With transition-state theory on rev-vdW-DF2//r2SCAN+rVV10 (no better than guessing on published processes), we obtain for the initial uptake of (cyclopentadienyl)trimethoxohafnium with no inhibitor on wurtzite CoO(0001) with 5.7 bridging OH per nm² (a model of cobalt's native oxide) versus amorphous SiO2 with 4.1 OH per nm² (precursor partial pressure 10 Pa) (remark: this method missed its lab check on sticking probabilities; first steps on ideal surfaces, not a film's selectivity; one patch of a glass that a learned potential made; the slab has a lower form; this approach missed its lab check on selectivity; this method nearly closes the oxide's gap) a log10 of the uptake rate on oxidised Co over that on SiO2 (150 °C) of 0.0, a log10 of the uptake rate on oxidised Co over that on SiO2 (250 °C) of 0.3 and a log10 of the uptake rate on oxidised Co over that on SiO2 (350 °C) of 1.6.